PBE0-D3(BJ)//ωB97X-D3(BJ) predicts that the gas-phase abstraction Rh(acac)(cod) + CH3 → Rh(CH3C(O)CHC(CH2)O)(cod) + CH4 (acac: acetylacetonate, cod: 1,5-cyclooctadiene) (remark: the same calculation in ωB97M-V missed its lab check on transition metals' reaction enthalpies) has a ΔH of reaction at 298 K of -47.1 kJ/mol.
RPBE//r²SCAN+rVV10 predicts that the reaction Si-H* + Ga(NMe2)3 → Si-Ga(NMe2)2* + HNMe2 (ligand exchange on a hydrogen-ended surface) on Si(100)-(2×1):H (one H per dimer atom) (1.18 nm² supercell) (remark: not checked against measurements) has an energy barrier relative to the adsorbed reactants of 0.53 eV, a transition-state energy relative to the separated reactants of 1.03 eV, a reverse barrier height measured from the adsorbed product state of 1.21 eV and a maximum rise in energy from any state to a later one on the full reaction and desorption profile of 1.03 eV.
optB88-vdW//rev-vdW-DF2 predicts that the reaction SiH2I2* → SiHI2* + H* on Si-terminated tetragonal MoSi2(112) precovered with 6.5 Br per nm² (1.24 nm² cell) (remark: not checked against measurements; the surface itself rearranges; the layer rearranges into a higher form than its reference, and a lower one may exist; the layer has a lower arrangement that the search missed) has a reaction energy relative to isolated adsorbed species, without coadsorbate interactions of 0.17 eV.
a collision-limit estimate on ωB97M(2)//PBE0-D3(BJ) gives the gas-phase reaction Sc(C5Me5)3 → Sc(C5Me5)2 + C5Me5 (remark: not checked against measurements) an upper-limit estimate of log10(k$_{∞}$ / s⁻¹) at T = 200 °C of 5.2, an upper-limit estimate of log10(k$_{∞}$ / s⁻¹) at T = 300 °C of 8.2 and an upper-limit estimate of log10(k$_{∞}$ / s⁻¹) at T = 400 °C of 10.3.
r²SCAN+rVV10 predicts that a C atom (bonded to 3 H and N; 5.4 Å above the adsorbate-free surface's top heavy atom; one of 4 alike) of intact adsorbed HfCp(NMe2)3 on hydroxylated anatase TiO2(001), with 4.7 terminal OH per nm² (coverage 0.78 per nm²) (remark: the real surface's full reconstruction is left out; at best metastable, as a reacted form is lower) has a smallest bonded C–H distance of 1.09 Å, a largest bonded C–H distance of 1.10 Å and a d_C-N of 1.45 Å.
harmonic transition-state theory on r²SCAN+rVV10//rev-vdW-DF2 gives the reaction Ni(dmap)2* → Ni(CH3N(CH3)CHCH(CH3)O)(dmap)* + H* on Ni/Si-terminated NiSi(111) (dmap: 1-dimethylamino-2-propoxide) (remark: the same calculation in rev-vdW-DF2 missed its lab check on barriers; the barrier may be far too high, as the path may not begin at the reactant's lowest pose) a log10 of the forward rate coefficient in s⁻¹ at 200 °C of -10.0, a log10 of the forward rate coefficient in s⁻¹ at 300 °C of -6.1, a log10 of the forward rate coefficient in s⁻¹ at 400 °C of -3.3 and a log₁₀(k_−1/s⁻¹), reverse step, per site with θ = 1 for each reacting adsorbate, T = 300 °C of -3.5.
r2SCAN predicts that an O dangling bond (backed by one Si) with added F near the interface of SiO2 on Si0.75Ge0.25(001) strained to Si (5.4 Å deep in a-SiO$_{2}$, measured from interface 1) (remark: one site in one model; the site was built around H, so may be tight; a lower structure may be missing; the passivant doesn't stay bonded at the defect; the defect moves or rebonds away from this site; not checked against measurements) has a passivation reaction energy relative to F$_{2}$ molecules, with the Fermi level at Si$_{0.75}$Ge$_{0.25}$ midgap (negative if exothermic) of -1.76 eV and a HF-based passivation reaction energy with 1/2 H$_{2}$ by-product (negative if exothermic), Fermi energy at mid-gap of Si$_{0.75}$Ge$_{0.25}$ of 1.06 eV.
r²SCAN ΔSCF on HSE06 geometries gives a Ga atom (bonded to 3 N at 1.88 Å and 1 H at 1.93 Å; bonded to the added H; 1.7 Å into the GaN from the interface at the Ga face (0001) of GaN) at interstitial H (charge +1; 0.2 Å into the Al0.25Ga0.75N from the interface at the Ga face (0001) of GaN) in a stack of pseudomorphic Al$_{0.25}$Ga$_{0.75}$N/GaN(0001) (remark: atoms' shifts narrowly missed their lab check; one small model of the interface; the alloy is an ordered stand-in) an E$_{B}$(Ga 2p) − ⟨E$_{B}$⟩(Ga 2p inside defect-free GaN) of 1.15 eV.
LC-ωPBE-D3(BJ)/SMD//B3LYP-D4 predicts that the splitting in aqueous solution, by the F⁻ anion with the NH$_{4}$⁺ cation, of the Si–N bond in the Si(NH$_{2}$)F$_{2}$-NHSiH$_{3}$ cluster used to model silicon nitride (explicit solvation by 3 extra waters, 1 molar etchant in preassociated form, associative channel) (remark: this method missed its lab check; probably overstates the barrier, as another protonated group would leave first; ωB97M-V's Si-N barriers are far below those from measured etch rates) has a ΔG‡ at 25 °C (maximum rise in G from the reactants or any prior minimum) of 33.3 kJ/mol and a lg(k/s⁻¹) per bond from Eyring theory at 25 °C and c(preassociated etchant) = 1 mol/L of 7.0.
r²SCAN+rVV10 predicts that a top Al atom (originally bonded to 3 F and 3 O) carrying 2 Me2amd (the surface has 2 F fewer; Me2amd = N,N'-dimethylacetamidinate) on fluorine-passivated α-Al$_{2}$O$_{3}$(0001) with 10.2 fluorine atoms per nm² (with surface reconstruction, 1.37 nm² surface cell) (remark: the surface has many rebuilt forms, and lower ones may exist) has an outward movement of the Al atom of 0.14 Å.
PBEsol (partly with r²SCAN force constants) + T-matrix and Boltzmann transport gives the point defect Sr$_{\mathrm{Si}}$ in β-trisilicon tetranitride (RTA at 300 K, 1×10²⁰ cm⁻³ defects in the -2 charge state, Sr displaced on relaxation into an interstitial–vacancy-like pair, without phonon–carrier scattering) (remark: the same calculation in r2SCAN missed its lab check on dopants that give free carriers; the defect's scattering is probably a little low; this method makes the pure crystal's conductivity far too high) a vibrational frequency below which modes carry 50% of the phonon heat flux of 3.4 THz and a phonon mean free path Λ corresponding to a normalized cumulative thermal conductivity of 50% of 100 nm.
PBEsol ΔSCF on HSE06 geometries predicts that a Ga atom (bonded to 3 N at 2.01 to 2.03 Å; 1.8 Å from the defect's centre; 5.8 Å into the Al0.25Ga0.75N from the interface at the metal face (0001) of Al0.25Ga0.75N) at an N vacancy (charge 0; spin moment 1 μB; 5.8 Å into the Al0.25Ga0.75N from the interface at the N face (000-1) of Al0.25Ga0.75N) in a stack of Si$_{3}$N$_{4}$ on the polar planes of Al$_{0.25}$Ga$_{0.75}$N (remark: atoms' shifts narrowly missed their lab check; one small model of the interface; the mean of any spin-split line) has an E$_{B}$(Ga 2p) − ⟨E$_{B}$⟩(Ga 2p inside defect-free Al$_{0.25}$Ga$_{0.75}$N) of -0.61 eV.